{"formula": "HfO2 with the monoclinic P21/c structure, Gd acceptors on 6.25% of the cation sublattice, O-site vacancies (1.56%) providing charge compensation", "case": "polar-phase (001) in-plane lattice, ε_∥ = +1%, this phase in its lowest-energy epitaxial orientation, single quasirandom Hf30Gd2O63 supercell", "xc": "HSE06 on r2SCAN+rVV10 geometries", "remark": "not checked against measurements; 4f levels left out", "highest filled level relative to the polar Pca21 film's (aligned at the anions) [eV]": -0.04, "lowest empty level relative to the polar Pca21 film's (aligned at the anions) [eV]": 0.53}
{"formula": "tetragonal (P42/nmc) phase of Hf0.5Zr0.5O2 doped with Er on 6.25% of cation sites, with 1.56% of the O sites vacant for charge compensation", "case": "polar-phase (111) in-plane lattice, ε_∥ = -2%, this phase in its lowest-energy epitaxial orientation, single quasirandom Hf15Zr15Er2O63 supercell", "xc": "HSE06 on r2SCAN+rVV10 geometries", "remark": "not checked against measurements; the tetragonal cell is distorted, and is tetragonal only on average; 4f levels left out", "highest filled level relative to the polar Pca21 film's (aligned at the anions) [eV]": -0.10, "lowest empty level relative to the polar Pca21 film's (aligned at the anions) [eV]": 0.84}